Calculated properties

DFT-r2SCAN gives Tm$_3$Ni$_6$Al$_2$ [Im-3m] an elastic constant (C11) of 175 GPa, an elastic constant (C12) of 86.5 GPa and an elastic constant (C44) of 78.6 GPa.
r2SCAN+rVV10 gives Eu$_3$As$_2$S$_8$ [R-3c] an elastic constant (C11) of 49.4 GPa, an elastic constant (C12) of 20.6 GPa, an elastic constant (C13) of 22.9 GPa, an elastic constant (C33) of 70.4 GPa, an elastic constant (C44) of 6.3 GPa and an elastic constant (C14) of 0.6 GPa.
r2SCAN+rVV10 gives CaSn$_2$F$_6$ [P-1] an elastic constant (C11) of 59.0 GPa, an elastic constant (C12) of 10.5 GPa, an elastic constant (C13) of 20.8 GPa, an elastic constant (C22) of 74.4 GPa, an elastic constant (C23) of 11.1 GPa and an elastic constant (C33) of 41.7 GPa.
DFT-r2SCAN predicts that CoSnS [P21/c] has an elastic constant (C44) of 84.0 GPa, an elastic constant (C55) of 69.8 GPa, an elastic constant (C66) of 96.7 GPa, an elastic constant (C15) of 17.5 GPa, an elastic constant (C25) of -17.9 GPa and an elastic constant (C35) of -20.8 GPa.
DFT-r2SCAN gives Li$_3$Ag$_2$Ge$_3$ [Pn-3m] an elastic constant (C11) of 86.6 GPa, an elastic constant (C12) of 54.1 GPa and an elastic constant (C44) of 36.2 GPa.
DFT-r2SCAN predicts that ZrAuGa [P-6m2] has an elastic constant (C11) of 249 GPa, an elastic constant (C12) of 126 GPa, an elastic constant (C13) of 83.9 GPa, an elastic constant (C33) of 187 GPa and an elastic constant (C44) of 81.7 GPa.
r2SCAN+rVV10 predicts that Sn2P2O7 [P-1] has an elastic constant (C11) of 38.9 GPa, an elastic constant (C12) of 4.7 GPa, an elastic constant (C13) of 13.9 GPa, an elastic constant (C22) of 41.6 GPa, an elastic constant (C23) of 1.9 GPa and an elastic constant (C33) of 45.5 GPa.
r2SCAN+rVV10 predicts that Cs2PSe5 [P-1] has an elastic constant (C45) of -0.2 GPa, an elastic constant (C46) of -1.1 GPa and an elastic constant (C56) of -1.1 GPa.
DFT-r2SCAN gives ZrZnInGa [Pmmm] an elastic constant (C44) of 64.3 GPa, an elastic constant (C55) of 61.9 GPa and an elastic constant (C66) of 57.4 GPa.
DFT-r2SCAN gives uranium tetraaluminide [Imma] an elastic constant (C11) of 164 GPa, an elastic constant (C12) of 56.5 GPa, an elastic constant (C13) of 49.6 GPa, an elastic constant (C22) of 147 GPa, an elastic constant (C23) of 35.7 GPa and an elastic constant (C33) of 189 GPa.
r2SCAN+rVV10 gives Y2ScSb2 [P4/mbm] an elastic constant (C11) of 126 GPa, an elastic constant (C12) of 38.3 GPa, an elastic constant (C13) of 47.2 GPa, an elastic constant (C33) of 128 GPa, an elastic constant (C44) of 53.4 GPa and an elastic constant (C66) of 50.0 GPa.
r2SCAN+rVV10 gives Tl$_5$BiS$_4$ [C2/m] an elastic constant (C46) of -5.7 GPa.
DFT-r2SCAN predicts that LaCo$_2$Al$_{10}$ [Cmcm] has an elastic constant (C44) of 73.3 GPa, an elastic constant (C55) of 82.5 GPa and an elastic constant (C66) of 74.1 GPa.
DFT-r2SCAN predicts that Ca3Ni4Ga2 [C2/m] has an elastic constant (C46) of 9.2 GPa.
DFT-r2SCAN gives SrVOF$_5$ [Pbcm] (remark: elastically unstable) an elastic constant (C44) of 25.2 GPa, an elastic constant (C55) of -15.4 GPa and an elastic constant (C66) of 6.2 GPa.
DFT-r2SCAN predicts that lanthanum copper oxyselenide [P4/nmm] has an elastic constant (C11) of 170 GPa, an elastic constant (C12) of 46.4 GPa, an elastic constant (C13) of 57.1 GPa, an elastic constant (C33) of 100 GPa, an elastic constant (C44) of 22.1 GPa and an elastic constant (C66) of 43.2 GPa.
r2SCAN+rVV10 predicts that C$_{14}$H$_{10}$CoN$_6$O$_4$ [Cc] has an elastic constant (C46) of -1.5 GPa.
DFT-r2SCAN predicts that Ba$_{13}$Au$_2$ [P-1] has an elastic constant (C44) of 7.1 GPa, an elastic constant (C55) of 5.3 GPa, an elastic constant (C66) of 4.8 GPa, an elastic constant (C14) of 1.5 GPa, an elastic constant (C15) of -2.5 GPa and an elastic constant (C16) of 2.4 GPa.
DFT-r2SCAN gives CoFeTi$_4$S$_8$ [P-1] an elastic constant (C24) of 3.8 GPa, an elastic constant (C25) of -4.6 GPa, an elastic constant (C26) of -13.3 GPa, an elastic constant (C34) of 0.3 GPa, an elastic constant (C35) of 10.3 GPa and an elastic constant (C36) of -5.3 GPa.
r2SCAN+rVV10 gives CuZnMnSnSe$_4$ [I-4] an elastic constant (C11) of 69.2 GPa, an elastic constant (C12) of 49.5 GPa, an elastic constant (C13) of 49.8 GPa, an elastic constant (C33) of 70.8 GPa, an elastic constant (C44) of 13.6 GPa and an elastic constant (C66) of 11.7 GPa.
DFT-r2SCAN predicts that zinc selenide [R3m] has an elastic constant (C11) of 107 GPa, an elastic constant (C12) of 48.9 GPa, an elastic constant (C13) of 36.8 GPa, an elastic constant (C33) of 125 GPa, an elastic constant (C44) of 24.9 GPa and an elastic constant (C14) of 2.0 GPa.
DFT-r2SCAN gives ordered Hf$_{0.5}$Zr$_{0.5}$O$_2$ [P-1] an elastic constant (C11) of 332 GPa, an elastic constant (C12) of 177 GPa, an elastic constant (C13) of 92.8 GPa, an elastic constant (C22) of 413 GPa, an elastic constant (C23) of 168 GPa and an elastic constant (C33) of 265 GPa.
DFT-r2SCAN predicts that Sc$_3$FeGe$_3$ [C2/m] has an elastic constant (C44) of 71.5 GPa, an elastic constant (C55) of 52.7 GPa, an elastic constant (C66) of 70.6 GPa, an elastic constant (C15) of -3.5 GPa, an elastic constant (C25) of 2.4 GPa and an elastic constant (C35) of 5.5 GPa.
DFT-r2SCAN predicts that ScAsO3 [C2/c] has an elastic constant (C11) of 169 GPa, an elastic constant (C12) of 39.2 GPa, an elastic constant (C13) of 70.0 GPa, an elastic constant (C22) of 102 GPa, an elastic constant (C23) of 56.1 GPa and an elastic constant (C33) of 188 GPa.
DFT-r2SCAN predicts that Sr$_3$AuGa$_3$Ge$_2$ [P-62m] has an elastic constant (C11) of 80.7 GPa, an elastic constant (C12) of 38.7 GPa, an elastic constant (C13) of 32.4 GPa, an elastic constant (C33) of 117 GPa and an elastic constant (C44) of 46.8 GPa.
DFT-r2SCAN gives BaSi6N8 [Imm2] an elastic constant (C11) of 299 GPa, an elastic constant (C12) of 95.8 GPa, an elastic constant (C13) of 86.6 GPa, an elastic constant (C22) of 347 GPa, an elastic constant (C23) of 71.1 GPa and an elastic constant (C33) of 392 GPa.
r2SCAN+U predicts that Co$_2$Mn$_3$Ti(PO$_4$)$_6$ [P1] has an elastic constant (C44) of 56.4 GPa, an elastic constant (C55) of 60.4 GPa, an elastic constant (C66) of 34.5 GPa, an elastic constant (C14) of -0.1 GPa, an elastic constant (C15) of 6.1 GPa and an elastic constant (C16) of 1.1 GPa.
DFT-r2SCAN predicts that MgPd$_2$In$_3$ [Cmcm] has an elastic constant (C11) of 120 GPa, an elastic constant (C12) of 50.2 GPa, an elastic constant (C13) of 33.6 GPa, an elastic constant (C22) of 126 GPa, an elastic constant (C23) of 52.3 GPa and an elastic constant (C33) of 135 GPa.
DFT-r2SCAN gives Mn$_3$Rh$_4$Sb [I4/mmm] an elastic constant (C11) of 322 GPa, an elastic constant (C12) of 96.9 GPa, an elastic constant (C13) of 139 GPa, an elastic constant (C33) of 273 GPa, an elastic constant (C44) of 113 GPa and an elastic constant (C66) of 62.0 GPa.
r2SCAN+rVV10 predicts that C14H14N2S3 [P-1] has an elastic constant (C44) of 4.7 GPa, an elastic constant (C55) of 3.9 GPa, an elastic constant (C66) of 5.8 GPa, an elastic constant (C14) of 2.9 GPa, an elastic constant (C15) of 0.9 GPa and an elastic constant (C16) of -1.6 GPa.
r2SCAN+rVV10 gives CuC$_{10}$O$_2$N$_2$H$_8$S$_2$ [P-1] an elastic constant (C45) of -5.0 GPa, an elastic constant (C46) of -7.0 GPa and an elastic constant (C56) of 3.8 GPa.
DFT-r2SCAN gives PdPt$_2$In$_4$ [R-3m] an elastic constant (C11) of 110 GPa, an elastic constant (C12) of 97.5 GPa, an elastic constant (C13) of 94.3 GPa, an elastic constant (C33) of 152 GPa, an elastic constant (C44) of 42.9 GPa and an elastic constant (C14) of 3.6 GPa.